| Compound | Symmetry | System | Theory | Remark | Result |
|---|---|---|---|---|---|
| α-aluminium fluoride | R-3c, #167 | Sc_Al center, in the growth that favours it most, with chemical potentials relative to the elements of -1.68 eV for Sc and -0.09 eV for Al | r2SCAN with HSE06 band edges | not checked against measurements | formation energy at the VBM for charge state 0 0.43 eV; formation energy at the VBM for charge state -1 10.60 eV |
| Ru(0001) surface with a monolayer of hydrogen adsorbed at fcc hollow sites | - | S atom (bonded to 2 O, and to 2 Ru of the surface) of intact adsorbed SO2, coverage 0.99 per nm² | r2SCAN ΔSCF on r2SCAN+rVV10 geometries | a bond of the surface opens | BE(S 2p3/2) relative to the Fermi edge with single-line experimental calibration 164.93 eV |